According to PBEsol, MnFeNi (110) (space group I4mm) (8.6 Å film) (remark: doubtful) has a density of states within about 0.2 eV of the Fermi level of 1.230 states/eV per atom, a spin polarisation near the Fermi level of -7.09 % and a largest spin moment on one atom of 3.680 μB.
According to LDA, a 2D sheet of B2CTe (space group R3m) (1 layer) has a density of states within about 0.2 eV of the Fermi level of 0.370 states/eV per atom.
According to PBE+D3, SnSiGe2 (space group Fmm2) has a density of states within about 0.2 eV of the Fermi level of 0.047 states/eV per atom.
At the RPBE level, the (110) surface of SrHg (space group Pm-3m) (14.2 Å film) (remark: doubtful) shows a density of states within about 0.2 eV of the Fermi level of 0.618 states/eV per atom.
At the vdW-DF-cx level, the (101) surface of Na2Au (space group I4/mcm) (8.7 Å film) (remark: doubtful) shows a density of states within about 0.2 eV of the Fermi level of 0.297 states/eV per atom.
According to PBEsol, IrPt (010) (space group Pmmn) (9.6 Å film) has a density of states within about 0.2 eV of the Fermi level of 1.524 states/eV per atom.
At the PBEsol level, ordered Pt2Ge0.5Si0.5 (100) (space group C2/m) (13.3 Å film) shows a density of states within about 0.2 eV of the Fermi level of 0.262 states/eV per atom.
At the PBE level, ordered Zr0.5Ti0.5Si (100) (space group Pmn2_1) (7.5 Å film) shows a density of states within about 0.2 eV of the Fermi level of 0.601 states/eV per atom.
At the PW91 level, the (001) surface of rock-salt HfC (space group Fm-3m) (13.9 Å film) shows a density of states within about 0.2 eV of the Fermi level of 0.129 states/eV per atom.
According to PBEsol, BaAu2 (11-20) (space group P6/mmm) (7.2 Å film) (remark: doubtful) has a density of states within about 0.2 eV of the Fermi level of 0.256 states/eV per atom.
At the PBEsol level, ordered Ga0.5Al0.5P0.5Sb0.5 (space group R3m) (remark: doubtful) shows a density of states within about 0.2 eV of the Fermi level of 0.034 states/eV per atom.
At the r2SCAN level, the (111) surface plane of iron (Fe) (space group Fm-3m) (3.9 Å film) (remark: doubtful) shows a density of states within about 0.2 eV of the Fermi level of 1.847 states/eV per atom.
At the RPBE level, the (010) surface of Fe3Co2Ni (space group Cmmm) (11.7 Å film) shows a density of states within about 0.2 eV of the Fermi level of 0.940 states/eV per atom, a spin polarisation near the Fermi level of -64.24 % and a largest spin moment on one atom of 3.001 μB.
According to PBE, CuAl6 (100) (space group C2/m) (13.3 Å film) (remark: doubtful) has a density of states within about 0.2 eV of the Fermi level of 0.415 states/eV per atom.
At the WC level, the (001) surface of HfTa2Si6 (space group C222) (6.6 Å film) shows a density of states within about 0.2 eV of the Fermi level of 0.926 states/eV per atom.
According to r2SCAN, a slab model of the (001) surface of CoAl2 (about 8 Å thick, with Ti for the outermost Al) has a density of states within about 0.2 eV of the Fermi level of 0.746 states/eV per atom, a spin polarisation near the Fermi level of 99.96 % and a largest spin moment on one atom of 1.099 μB.
According to LDA, MgBi (11-20) (space group P-6m2) (3.6 Å film) has a density of states within about 0.2 eV of the Fermi level of 0.427 states/eV per atom.
According to PBEsol, ZnAuGe2 (space group Pmn2_1) has a density of states within about 0.2 eV of the Fermi level of 0.405 states/eV per atom.
According to PBEsol, L12 Ni3Fe has a density of states within about 0.2 eV of the Fermi level of 0.718 states/eV per atom, a mean Fermi velocity of 3.074 10⁵ m/s, a spin polarisation near the Fermi level of -57.17 % and a largest spin moment on one atom of 2.866 μB. In experiments on it, the ordered moment is 3 μB (for Fe, ordered alloy, approximate value, neutron scattering).
At the PBEsol+SOC level, CsCl-type HfRu shows a density of states within about 0.2 eV of the Fermi level of 0.242 states/eV per atom and a mean Fermi velocity of 6.958 10⁵ m/s.
At the PBEsol level, IrPd (110) (space group P4/mmm) (7.8 Å film) shows a density of states within about 0.2 eV of the Fermi level of 1.429 states/eV per atom.
According to PBEsol, TiIrSi2 (010) (space group Pmc2_1) (9.3 Å film) has a density of states within about 0.2 eV of the Fermi level of 0.701 states/eV per atom.
According to PBE+D3(BJ), a 2D sheet of VSnS4 (space group P2/m) (2 layers) (remark: doubtful: the cells may differ in a second way, such as a distortion that only some of them made, so their differences needn't come from the stated change) has a density of states within about 0.2 eV of the Fermi level of 0.376 states/eV per atom, a spin polarisation near the Fermi level of 69.00 % and a largest spin moment on one atom of 0.804 μB.
According to PBEsol, Ti2CN (110) (space group P4/mmm) (8.6 Å film) has a density of states within about 0.2 eV of the Fermi level of 0.270 states/eV per atom.
At the PBEsol level, the (001) surface of C54 TiSi2 (space group Fddd) (6.4 Å film) shows a density of states within about 0.2 eV of the Fermi level of 0.880 states/eV per atom.
According to PBE, B27-titanium monoboride (001) (4.6 Å film) has a density of states within about 0.2 eV of the Fermi level of 1.020 states/eV per atom.
At the PBE level, OsRhAl2 (space group Fm-3m) shows a density of states within about 0.2 eV of the Fermi level of 0.308 states/eV per atom and a mean Fermi velocity of 8.197 10⁵ m/s.
At the BLYP level, a slab model of the (001) surface of FeCoNi (about 12 Å thick (on the ordered crystal's own axes), with Ru for the outermost Fe) shows a density of states within about 0.2 eV of the Fermi level of 1.285 states/eV per atom, a spin polarisation near the Fermi level of -42.54 % and a largest spin moment on one atom of 2.754 μB.
According to optB86b-vdW, a slab model of the (001) surface of copper (Cu) (about 11 Å thick, with Pd for the outermost Cu) has a density of states within about 0.2 eV of the Fermi level of 0.519 states/eV per atom.
According to r2SCAN, Mo3B2 (space group P4/mbm) has a density of states within about 0.2 eV of the Fermi level of 0.507 states/eV per atom.
According to PBE, Ti2Pd3 (001) (space group Cmcm) (9.1 Å film) has a density of states within about 0.2 eV of the Fermi level of 0.914 states/eV per atom.
According to r2SCAN, WGeSn (100) (space group C2/m) (8.6 Å film) has a density of states within about 0.2 eV of the Fermi level of 0.525 states/eV per atom.